According to r2SCAN+rVV10, Cr_i in ordered GeSe0.25S0.75 [No. 2] (atomically ordered alloy) (remark: a lower state may be missing) has a unpaired electrons (charge +3) of 3, a unpaired electrons (charge +2) of 4, a unpaired electrons (charge +1) of 5, a unpaired electrons (charge 0) of 4, a unpaired electrons (charge -1) of 3 and a local moment on the Cr atom (charge +3, in its PAW sphere) of 2.76 μB.
At the PBEsol level, the amorphous phase of Ru36Si54N10 (melt-quench model) (remark: a learned potential made the glass) shows a typical distance from N to the nearest N of 2.64 Å, a typical distance from N to the nearest Ru of 2.90 Å, a typical distance from N to the nearest Si of 1.77 Å, a typical distance from Ru to the nearest Ru of 2.82 Å, a typical distance from Ru to the nearest Si of 2.34 Å and a typical distance from Si to the nearest Si of 2.53 Å.
At the binary-encounter-Bethe (BEB) theory on G0W0 levels//ωB97X-D3(BJ) level, gaseous Hguan (name: N,N'-diisopropyl-N'',N''-dimethylguanidine) (remark: not checked against measurements) shows a total electron-impact ionization cross section at 70 eV of 33.0 Å², a total electron-impact ionization cross section at 100 eV of 32.1 Å², a total electron-impact ionization cross section at 200 eV of 25.5 Å², a total electron-impact ionization cross section at 500 eV of 14.9 Å² and a total electron-impact ionization cross section at 1000 eV of 9.03 Å².
According to DD-PBE0 on HSE06 geometries, Hg_Ga in wurtzite gallium mononitride [No. 186] (charge +1, spin 1, about Cs symmetry, nucleus: Ga with 4 N at 1.93 to 1.96 Å, 3.92 Å from the atom with the most spin, mean of 2 alike) has a quadrupole coupling eQVzz/h of ⁶⁹Ga of -9.21 MHz and a net spin on the atom (in its Voronoi cell) of 0.001 electrons.